## h-BN in P63/mmc, v_B–Si_B complex, q=-3, S=1/2, approx. C1, expt. lattice
r2SCAN on HSE06 geometries results
N↑ − N↓ summed over all B atoms: 0.16 electrons
N↑ − N↓ summed over all N atoms: 0.28 electrons
N↑ − N↓ summed over all Si atoms: 0.55 electrons

## C in Fd-3m, S_C–B_C complex, 0 charge state, S = 1/2, symmetry close to Cs
HSE06 results
N↑ − N↓ summed over all B atoms: 0.01 electrons
N↑ − N↓ summed over all C atoms: 0.65 electrons
N↑ − N↓ summed over all S atoms: 0.34 electrons

## wurtzite GaN in P63mc, F_i–B_Ga complex, 0 charge state, S = 1/2, symmetry close to Cs
HSE06 results
N↑ − N↓ summed over all B atoms: 0.01 electrons
N↑ − N↓ summed over all F atoms: 0.06 electrons
N↑ − N↓ summed over all Ga atoms: 0.01 electrons
N↑ − N↓ summed over all N atoms: 0.92 electrons

## 3C-SiC, B_C–B_C complex, 3C, q = +1, S = 1/2, approx. Cs point group
HSE06 results
remark: probably depends on the cell's size
N↑ − N↓ summed over all B atoms: 0.24 electrons
N↑ − N↓ summed over all C atoms: 0.63 electrons
N↑ − N↓ summed over all Si atoms: 0.13 electrons